Na3InSiS4 (space group P2_1) by r2SCAN with independent particles and HSE06's gap, at 589 nm -> birefringence Δn at 589 nm for a photon energy below the direct gap 0.092, refractive index at 589 nm (for photon energies below the direct gap) 2.25
Ba3Si2O4Te3 (space group R3m) by r2SCAN with independent particles and HSE06's gap, at 589 nm -> birefringence Δn at 589 nm for a photon energy below the direct gap 0.125, refractive index at 589 nm (for photon energies below the direct gap) 2.27
GaSn2Br5 (space group P21/c) by r2SCAN+rVV10 with independent particles and HSE06's gap, at 589 nm -> birefringence Δn at 589 nm for a photon energy below the direct gap 0.094, refractive index at 589 nm (for photon energies below the direct gap) 2.48
Tc3O8F5 (space group P-1) by r2SCAN+rVV10 with independent particles and HSE06's gap, at 589 nm -> birefringence Δn at 589 nm for a photon energy below the direct gap 0.356, refractive index at 589 nm (for photon energies below the direct gap) 2.35
AgNbMoO6 (space group Cm) by r2SCAN with independent particles and HSE06's gap, at 589 nm -> birefringence Δn at 589 nm for a photon energy below the direct gap 0.417, refractive index at 589 nm (for photon energies below the direct gap) 2.48
K2S (space group Pnma) by r2SCAN+rVV10 with independent particles and HSE06's gap, at 589 nm -> birefringence Δn at 589 nm for a photon energy below the direct gap 0.020, refractive index at 589 nm (for photon energies below the direct gap) 1.90
Hg2TaOF4 (space group P-1) by r2SCAN+rVV10 with independent particles and HSE06's gap, at 589 nm -> birefringence Δn at 589 nm for a photon energy below the direct gap 2.270, refractive index at 589 nm (for photon energies below the direct gap) 2.92
Cs2CdP2O7 (space group Pnma) by r2SCAN with independent particles and HSE06's gap, at 589 nm -> birefringence Δn at 589 nm for a photon energy below the direct gap 0.009, refractive index at 589 nm (for photon energies below the direct gap) 1.60
g-tricarbon tetranitride (space group P-6m2) by r2SCAN+rVV10 with independent particles and HSE06's gap, at 589 nm -> birefringence Δn at 589 nm for a photon energy below the direct gap 0.769, refractive index at 589 nm (for photon energies below the direct gap) 2.19
beta-tellurium(IV) oxide (space group Pbca) by r2SCAN with independent particles and HSE06's gap, at 589 nm -> birefringence Δn at 589 nm for a photon energy below the direct gap 0.245, refractive index at 589 nm (for photon energies below the direct gap) 2.23
Ca2PI (space group R-3m) by r2SCAN+rVV10 with independent particles and HSE06's gap, at 589 nm -> birefringence Δn at 589 nm for a photon energy below the direct gap 0.045, refractive index at 589 nm (for photon energies below the direct gap) 2.55
Mg2ZnBN3 (space group P-6m2) by r2SCAN+rVV10 with independent particles and HSE06's gap, at 589 nm -> birefringence Δn at 589 nm for a photon energy below the direct gap 0.144, refractive index at 589 nm (for photon energies below the direct gap) 2.22
Hg3Sb2OF6 (space group C2) by r2SCAN with independent particles and HSE06's gap, at 589 nm -> birefringence Δn at 589 nm for a photon energy below the direct gap 0.715, refractive index at 589 nm (for photon energies below the direct gap) 2.06
Cs5Hg6Sn5F29 (space group P2/m) by r2SCAN with independent particles and HSE06's gap, at 589 nm -> birefringence Δn at 589 nm for a photon energy below the direct gap 0.451, refractive index at 589 nm (for photon energies below the direct gap) 1.78
Ca2P2S6 (space group P2_1/c) by r2SCAN with independent particles and HSE06's gap, at 589 nm -> birefringence Δn at 589 nm for a photon energy below the direct gap 0.070, refractive index at 589 nm (for photon energies below the direct gap) 2.36
TeBr2Cl2 (space group P2/c) by r2SCAN+rVV10 with independent particles and HSE06's gap, at 589 nm -> birefringence Δn at 589 nm for a photon energy below the direct gap 0.406, refractive index at 589 nm (for photon energies below the direct gap) 2.49